r2SCAN+D3(BJ)-ATM gives a Ga_C center in monoclinic ZnCN2 (C2, No. 5) (1 in every 8 substituted) (remark: doubtful: it includes the strain energy of another functional's geometry) a substitution energy E_sub of 3.71 eV. PBEsol gives a P_O center (4-fold site) in monoclinic LuTaO4 (P2/c, No. 13) (1 in every 16 substituted) a substitution energy E_sub of 7.62 eV. SevenNet-0 (machine-learned potential) gives K substituting for Sr in SrY2Al9 (R-3m) (1 in 4) a substitution energy E_sub of 1.39 eV. BEEF-vdW predicts that a Fe_Cu center in tetragonal NbPd6Cu (P4/mmm, No. 123) (1 in every 4 substituted) (remark: doubtful: it includes the strain energy of another functional's geometry) has a substitution energy E_sub of 0.02 eV. PBEsol gives V substituting for Sc in Sc2C (P-3m1) (1 in 18) a substitution energy E_sub of 0.59 eV. r2SCAN+rVV10 gives Sn substituting for Ga in CuCd2GaS4 (Cm) (1 in 4) (remark: doubtful: it includes the strain energy of another functional's geometry) a substitution energy E_sub of 1.39 eV. HSE06 gives Al substituting for Sn in Sn3PtS7Te (R3m) (1 in 6) (remark: doubtful: it includes the strain energy of another functional's geometry) a substitution energy E_sub of -0.86 eV. r2SCAN predicts that N substituting for O (next to 2 Ir) in Ca2Ir2O7 (I41/amd) (1 in 28) has a substitution energy E_sub of 2.28 eV. r2SCAN predicts that a Bi_La center in rhombohedral KLaS2 (R-3m, No. 166) (1 in every 7 substituted) has a substitution energy E_sub of 5.07 eV. PBEsol predicts that Ti substituting for Hf (3-fold site) in Hf4BiAsP2 (P-6m2) (1 in 16) has a substitution energy E_sub of 0.10 eV. PBEsol predicts that Pt substituting for Ag in BaPdAg (P-6m2) (1 in 12) (remark: doubtful) has a substitution energy E_sub of -0.59 eV. HSE06 gives a Fe_Mn center (4-fold site) in tetragonal Mn5NiS8 (I-4m2, No. 119) (1 in every 10 substituted) (remark: doubtful: it includes the strain energy of another functional's geometry) a substitution energy E_sub of -0.04 eV.